PBEsol predicts that LuB2C2 in Pbam has a formation energy of -0.47 eV per atom.
r2SCANh gives full-Heusler AlTaRu2 a formation energy of -0.97 eV per atom.
r2SCAN+rVV10 predicts that ThY2KSb2Te2 in R-3m, no. 166 has a formation energy of -1.45 eV per atom.
r2SCAN predicts that Cu2NiLaSr in Cmcm, no. 63 has a formation energy of -0.10 eV per atom.
r2SCAN predicts that Zr2InN2 in P4/nmm, no. 129 has a formation energy of -1.42 eV per atom.
r2SCAN+U predicts that Sr8ScV3O16 in P-1 has a formation energy of -3.10 eV per atom.
r2SCAN+rVV10 predicts that CuAlTe2 in P21/c has a formation energy of -0.34 eV per atom.
r2SCAN predicts that U4MnN8 in I4/mmm, no. 139 has a formation energy of -1.47 eV per atom.
HSE06 predicts that ZrMgY2O6 in P21/c, no. 14 has a formation energy of -3.46 eV per atom.
r2SCAN predicts that Sr5Sb2O2 in Pnma, no. 62 has a formation energy of -2.02 eV per atom.
r2SCAN+rVV10 gives Sc6HfZr2N6 in P-31m a formation energy of -1.75 eV per atom.
r2SCAN predicts that ThScLuCsTe2 in P4mm, no. 99 has a formation energy of -0.95 eV per atom.
r2SCAN gives MoZrC2 in P63/mmc, no. 194 a formation energy of -0.59 eV per atom.
r2SCAN gives Mn6B2C in C2/m, no. 12 a formation energy of -0.14 eV per atom.
r2SCAN predicts that MoNi6La5N18 in Cm, no. 8 has a formation energy of -0.47 eV per atom.
r2SCAN predicts that Al4SiC4 in Pmmn, no. 59 has a formation energy of -0.19 eV per atom.
r2SCAN+rVV10 predicts that Zn2Rh4CsAs2 in P4/mmm, no. 123 has a formation energy of -0.52 eV per atom.
r2SCAN predicts that Al3MoZr2 in Cmcm, no. 63 has a formation energy of -0.48 eV per atom.
r2SCAN predicts that TaHfYB6 in P-6m2, no. 187 has a formation energy of -0.83 eV per atom.
r2SCAN+rVV10 gives Pd2AgTe6 in R-3, no. 148 a formation energy of -0.23 eV per atom.
r2SCAN gives RuMo3TaTi2 in Pnma, no. 62 a formation energy of -0.33 eV per atom.
r2SCAN gives Zr3Te4 in P63/m, no. 176 a formation energy of -1.08 eV per atom.
PBEsol gives VTa3AsP3 in Pmm2, no. 25 a formation energy of -0.91 eV per atom.
r2SCAN predicts that Ni9Y2B in P6/mmm, no. 191 has a formation energy of -0.38 eV per atom.